- alpha-Al2O3 (R-3c), Y on Al's site next to Zr on Al's site, in its lowest form at each charge: hybrid DFT (HSE06) (remark: the supercell may bias an open shell's anisotropy; not checked against measurements) strain derivative of the defect formation energy, dE_f/dε, for biaxial tension in the (001) plane, q = -1, E$_F$ at the VBM -822 meV/%, rate of change of the formation energy with uniaxial-stress tensile strain along [100], q = -1, Fermi energy at the valence band edge, lowest value over orientations -329 meV/%, maximum strain derivative of the defect formation energy over orientations, uniaxial tension along [100], charge state -1, Fermi level at the VBM -265 meV/%
- m-HfO$_2$, Ni at an interstitial site (Ni$_{\mathrm{i}}$), lowest-energy configuration for each charge state: DFT (r2SCAN) (remark: the supercell may bias an open shell's anisotropy; not checked against measurements) strain derivative of the defect formation energy, dE_f/dε, for biaxial tension in the (001) plane, q = +1, E$_F$ at the VBM -125 meV/%, ∂E$_{form}$/∂ε for [100] uniaxial loading with free lateral relaxation, tensile strain positive, charge +1, Fermi energy at the VBM -62 meV/%